At the r²SCAN level, a-Fe63Cr27B10 (remark: a learned potential made the glass) shows a harmonic heat capacity (100 K) of 0.250 J/(g K), a harmonic heat capacity (150 K) of 0.344 J/(g K), a harmonic heat capacity (200 K) of 0.395 J/(g K), a harmonic heat capacity (250 K) of 0.425 J/(g K), a harmonic heat capacity (300 K) of 0.444 J/(g K) and a harmonic heat capacity (400 K) of 0.465 J/(g K).

At the r2SCAN+rVV10 level, non-crystalline Si0.1B0.2N0.3H0.4 (2.261 g/cm3) (remark: a learned potential made the glass) shows a harmonic heat capacity (500 K) of 1.51 J/(g K) and a harmonic heat capacity (600 K) of 1.69 J/(g K).

At the r2SCAN+rVV10 level, non-crystalline Bi2O3–SiO2–Nb2O5 (59.5 mol% Bi2O3, 27.6 mol% SiO2, 12.9 mol% Nb2O5) (remark: a learned potential made the glass) shows a harmonic heat capacity (500 K) of 0.322 J/(g K) and a harmonic heat capacity (600 K) of 0.332 J/(g K).

According to r2SCAN+rVV10, non-crystalline In2O3–Ga2O3–GeO2 (53.2 mol% In2O3, 27 mol% Ga2O3, 19.8 mol% GeO2) (remark: a learned potential made the glass) has a harmonic heat capacity (100 K) of 0.178 J/(g K), a harmonic heat capacity (150 K) of 0.259 J/(g K), a harmonic heat capacity (200 K) of 0.322 J/(g K), a harmonic heat capacity (250 K) of 0.368 J/(g K), a harmonic heat capacity (300 K) of 0.402 J/(g K) and a harmonic heat capacity (400 K) of 0.446 J/(g K).

At the r²SCAN level, a-Ni64Ir18P18 (remark: a learned potential made the glass) shows a harmonic heat capacity (100 K) of 0.177 J/(g K), a harmonic heat capacity (150 K) of 0.234 J/(g K), a harmonic heat capacity (200 K) of 0.264 J/(g K), a harmonic heat capacity (250 K) of 0.282 J/(g K), a harmonic heat capacity (300 K) of 0.293 J/(g K) and a harmonic heat capacity (400 K) of 0.304 J/(g K).

At the r2SCAN+rVV10 level, non-crystalline SnO2-Ga2O3-In2O3 (molar ratio 55.1:23.2:21.7) (remark: a learned potential made the glass) shows a harmonic heat capacity (100 K) of 0.168 J/(g K), a harmonic heat capacity (150 K) of 0.249 J/(g K), a harmonic heat capacity (200 K) of 0.313 J/(g K), a harmonic heat capacity (250 K) of 0.360 J/(g K), a harmonic heat capacity (300 K) of 0.395 J/(g K) and a harmonic heat capacity (400 K) of 0.440 J/(g K).

At the r2SCAN+rVV10 level, non-crystalline Hf0.56Si0.27Al0.17O1.75N0.11 (remark: a learned potential made the glass) shows a harmonic heat capacity (100 K) of 0.135 J/(g K), a harmonic heat capacity (150 K) of 0.206 J/(g K), a harmonic heat capacity (200 K) of 0.265 J/(g K), a harmonic heat capacity (250 K) of 0.312 J/(g K), a harmonic heat capacity (300 K) of 0.348 J/(g K) and a harmonic heat capacity (400 K) of 0.398 J/(g K).

According to r2SCAN+rVV10, amorphous Si84Mg10P6 oxide (remark: a learned potential made the glass) has a harmonic heat capacity (500 K) of 0.977 J/(g K) and a harmonic heat capacity (600 K) of 1.04 J/(g K).

According to r2SCAN+rVV10, non-crystalline Se44Ge24Sb19S13 (remark: a learned potential made the glass) has a harmonic heat capacity (100 K) of 0.215 J/(g K), a harmonic heat capacity (150 K) of 0.257 J/(g K), a harmonic heat capacity (200 K) of 0.278 J/(g K), a harmonic heat capacity (250 K) of 0.290 J/(g K), a harmonic heat capacity (300 K) of 0.297 J/(g K) and a harmonic heat capacity (400 K) of 0.304 J/(g K).

According to r2SCAN+rVV10, non-crystalline HfO2–ZrO2–Ta2O5–Nb2O5 (46.9 mol% HfO2, 29.6 mol% ZrO2, 13 mol% Ta2O5, 10.5 mol% Nb2O5) (remark: a learned potential made the glass) has a harmonic heat capacity (500 K) of 0.394 J/(g K) and a harmonic heat capacity (600 K) of 0.408 J/(g K).

At the r2SCAN+rVV10 level, non-crystalline Al2O3–BaO–ZrO2–SiO2 (24.2 mol% Al2O3, 31.1 mol% BaO, 24.8 mol% ZrO2, 19.9 mol% SiO2) (remark: a learned potential made the glass) shows a harmonic heat capacity (500 K) of 0.591 J/(g K) and a harmonic heat capacity (600 K) of 0.617 J/(g K).

According to r2SCAN+rVV10, amorphous Hf31Y29Zr26Al14 oxide (remark: a learned potential made the glass) has a harmonic heat capacity (100 K) of 0.154 J/(g K), a harmonic heat capacity (150 K) of 0.237 J/(g K), a harmonic heat capacity (200 K) of 0.301 J/(g K), a harmonic heat capacity (250 K) of 0.349 J/(g K), a harmonic heat capacity (300 K) of 0.384 J/(g K) and a harmonic heat capacity (400 K) of 0.428 J/(g K).

At the r2SCAN+rVV10 level, non-crystalline Te47Sb30Ga23 (remark: a learned potential made the glass) shows a harmonic heat capacity (100 K) of 0.176 J/(g K), a harmonic heat capacity (150 K) of 0.199 J/(g K), a harmonic heat capacity (200 K) of 0.208 J/(g K), a harmonic heat capacity (250 K) of 0.213 J/(g K), a harmonic heat capacity (300 K) of 0.215 J/(g K) and a harmonic heat capacity (400 K) of 0.218 J/(g K).

According to r2SCAN+rVV10, amorphous Zr73Hf19Si8 oxide (remark: a learned potential made the glass) has a harmonic heat capacity (100 K) of 0.161 J/(g K), a harmonic heat capacity (150 K) of 0.251 J/(g K), a harmonic heat capacity (200 K) of 0.322 J/(g K), a harmonic heat capacity (250 K) of 0.375 J/(g K), a harmonic heat capacity (300 K) of 0.414 J/(g K) and a harmonic heat capacity (400 K) of 0.464 J/(g K).

According to r2SCAN+rVV10, non-crystalline Al0.51Si0.49O0.82N0.62 (remark: a learned potential made the glass) has a harmonic heat capacity (500 K) of 0.985 J/(g K) and a harmonic heat capacity (600 K) of 1.05 J/(g K).

At the r2SCAN+rVV10 level, amorphous Ge32Si26Ti22Ta20 oxide (remark: a learned potential made the glass) shows a harmonic heat capacity (500 K) of 0.589 J/(g K) and a harmonic heat capacity (600 K) of 0.617 J/(g K).